Computed values

1. SnMo4V (space group Cmmm, #65), at p = 6 GPa: TASK density of states within about 0.2 eV of the Fermi level 0.855 states/eV per atom
2. Cu2YMg (space group P63/mmc, #194): WC density of states within about 0.2 eV of the Fermi level 0.742 states/eV per atom
3. Sb4TeSe3Cl4 (space group P3m1, #156), (0001) in-plane biaxial strain of -2.4%: r2SCAN+D3(BJ) electron effective mass 0.24 electron masses
4. Sr2SeI2 (space group P-3m1, #164), cell parameters taken from Sr2TeI2: HSE06+BSE median energy of the optical transitions 5.925 eV
5. alpha-nickel sulphide: LDA density of states within about 0.2 eV of the Fermi level 0.645 states/eV per atom
6. Pd2BaSb2 (space group I4/mmm, #139): MS2 density of states within about 0.2 eV of the Fermi level 0.413 states/eV per atom
7. Ni4HfS4 (space group I-42m, #121), (110)-plane biaxial strain: +1%, cell clamped out of plane: BLYP density of states within about 0.2 eV of the Fermi level 0.903 states/eV per atom
8. rosiaite-type nickel(II) antimonate (space group P-31m, #162), at p = 4.5 GPa: LDA magnetic moment 0.22 μB per atom
9. Ni5Ti (space group Cmmm, #65), (001) in-plane biaxial strain of +1.5%: MN15-L computed band gap 0.00 eV
10. ZrPt3TeSe7 (space group P3m1, #156), at p = 2 GPa: mBEEF density of states within about 0.4 eV of the Fermi level 0.259 states/eV per atom
11. In6CN2 (space group C2/m, #12): MACE-MPA-0 (machine-learned potential) formation energy 0.46 eV per atom
12. SrIn4As2 (space group C2/m): r2SCAN formation energy -0.36 eV per atom
13. 2H-copper(I) aluminate (space group P63/mmc, #194): DD-r2SCANH computed smallest direct gap 4.293 eV
14. Nb2LaNaO6 (space group P4/mmm, #123): PBEsol density of states within about 0.2 eV of the Fermi level 0.275 states/eV per atom
15. CdBa2O3 (space group I4/mmm, #139), cell parameters taken from Sr2CdO3: LDA (remark: doubtful) hole mass (harmonic mean over directions) 0.834 m_e
16. NiNa4O4 (space group C2/m, #12): r2SCAN volume 12.8 Å³ per atom
17. TiNi4Zn2Ge (space group P4/mmm): PBEsol volume 12.0 Å³ per atom
18. C4H3BrN2 (space group P21/c, #14): HSE06+D3(BJ) lowest optical phonon at the zone centre (negative if imaginary) 23.62 cm⁻¹
19. HgPbSe2 (space group C2/m, #12): WC formation energy -0.42 eV per atom
20. Cu6CoNi (space group P-6m2): PET-OMat-S (machine-learned potential) lowest optical phonon at the zone centre (negative if imaginary) 41.09 cm⁻¹
21. H8N2ClF (space group F-43m, #216): DD-PBE0 computed band gap 9.14 eV
22. NbIr2 (space group P6/mmm): BLYP computed band gap 0.00 eV
23. bismuthyl fluoride (space group P3m1, #156): rev-vdW-DF2 onset of strong absorption (10 per μm) 2.584 eV, reflectance at 589 nm 20.10 %, refractive index at 589 nm 2.625, extinction coefficient at 589 nm 0.000, refractive index at 193 nm 2.127, extinction coefficient at 193 nm 1.231; vs measured: BiOF (zavaritskite, P4/nmm): refractive index = 2.213 (at 589 nm)
24. MnRhGa (space group Pnma): PBEsol (remark: not the ground state) magnetic moment 1.05 μB per atom